We ran PET-OMat-S (machine-learned potential) on BaAg2ZnSn (Imm2) and found that its mean atomic volume is 26 Å³/atom.

We ran r2SCANh on In3P2As (C222) and found that its mean atomic volume is 26 Å³/atom.

When HgAl2 (Fm-3m) is calculated with SOGGA, the mean atomic volume is 20 Å³/atom.

When Ti3Se (Cmcm) is calculated with HSEsol, the mean atomic volume is 16 Å³/atom.

We ran CHGNet 0.3.0 (machine-learned potential) on Na2Fe2OS2 (I4/mmm) and found that its mean atomic volume is 17 Å³/atom.

We ran Stillinger-Weber (force field) on Zn5S4Te (R3m) (under 1.5 GPa) and found that its mean atomic volume is 21 Å³/atom.

When WPt2 (I4/mmm) is calculated with GAM, the mean atomic volume is 16 Å³/atom.

We ran HSEsol on Ag10PtAu (Fmmm) ((100) plane strained biaxially by +1.5%) and found that its mean atomic volume is 17 Å³/atom.